Simulation summary

r²SCAN+rVV10 predicts that triclinic C2H4N2O4 [P-1] has a number of electrons in occupied 2p states per C atom of 2.3, a C 2p-band center vs. VBM (occupied states) of -4.48 eV, a number of electrons in occupied 1s states per H atom of 0.7, a H 1s-band center vs. VBM (occupied states) of -5.19 eV, a number of electrons in occupied 2p states per O atom of 4.4 and an O 2p-band center vs. VBM (occupied states) of -2.71 eV.
r²SCAN+U+rVV10 predicts that WOI3 [P42/mnm] has an average on-site plus induced spin moment μs per W of 1 Bohr magnetons.
r²SCAN shifted to the HSE06 gap gives monoclinic NaIn(SeO4)2 [C2/m] a refractive index at 589 nm for light polarized at 14° to a of 1.71, a refractive index at 589 nm for light polarized along b of 1.72 and a principal index of refraction at λ = 589 nm with vibration direction 13° from c of 1.76.
r²SCAN gives LaMgAu4Sn2 [R-3m] a magnitude of e²qQ/h at the Mg site of 3.85 MHz, a highest NQR transition frequency for Mg of 1.15 MHz, an electric field gradient Vzz at Sn of 2.64 ×10²¹ V/m² and a ηQ(Sn) of 0.00.
r²SCAN gives CaMg7 [P-6m2] a formation enthalpy of 0.0 eV per atom.
HSE06 gives MnSnF6 [R-3] a theoretical band gap of 4.1 eV.
r²SCAN+rVV10 gives Rb6Cl5F [C2/m] a valence-band separation Ev1 − Ev2 of 0.00 eV.
r²SCAN predicts that Sr2Pd2Ag [Immm] has a bandwidth of hyperbolic dispersion of 0.00 eV and an avg. Im ε_inter for λ from 800 to 2500 nm of 20.
r²SCAN gives monoclinic La2Ni3Si2 [C2/m] an absorptive part of the interband relative permittivity at 0.5 eV of 58, an absorptive part of the interband relative permittivity at 0.75 eV of 44, an absorptive part of the interband relative permittivity at 1 eV of 32, an absorptive part of the interband relative permittivity at 1.25 eV of 25, an absorptive part of the interband relative permittivity at 1.5 eV of 22 and an absorptive part of the interband relative permittivity at 2 eV of 19.
r²SCAN+U predicts that monoclinic La2NiScO6 [P21/c] has an electric field gradient Vzz at La of -11.0 ×10²¹ V/m², a ηQ(La) of 0.19, a magnitude of e²qQ/h at the La site of 54.7 MHz, a highest NQR transition frequency for La of 11.7 MHz, an electric field gradient Vzz at Ni of -5.79 ×10²¹ V/m² and a ηQ(Ni) of 0.04.
r²SCAN+rVV10 predicts that triclinic BiZrCl2 [P-1] has a valence-band separation Ev1 − Ev2 of 0.64 eV.
r²SCAN+rVV10 predicts that trigonal RbTlRuBr6 [P312] has a magnitude of e²qQ/h at the Br site of 226 MHz and a highest NQR transition frequency for Br of 119 MHz.
r²SCAN predicts that tetragonal ZrP2S6 [P42/m] has a valence-band separation Ev1 − Ev2 of 0.00 eV.
r²SCAN+rVV10 shifted to the HSE06 gap predicts that orthorhombic CsRb2CuO2 [Pnnm] has a long-wavelength refractive index of 1.83, a high-frequency dielectric constant of 3.37, a RI at 589 nm of 1.90, a zero-frequency electronic birefringence Δn(0) of 0.011, a Δn at 589 nm of 0.017 and an Abbe no. of 18.
r²SCAN predicts that tetragonal CeIr2Si [I41/amd] has a volume dependence of the magnetic moment, ∂ln m/∂ln V of 2.20 and a bulk modulus (K) of 169 GPa.
r²SCAN+rVV10 predicts that monoclinic As2O2Cl6 [P21/c] has a stiffness coefficient c44 of 9.8 GPa, a stiffness coefficient c55 of 6.6 GPa, a stiffness coefficient c66 of 6.8 GPa, a stiffness coefficient c15 of 2.6 GPa, a stiffness coefficient c25 of -1.0 GPa and a stiffness coefficient c35 of 0.4 GPa.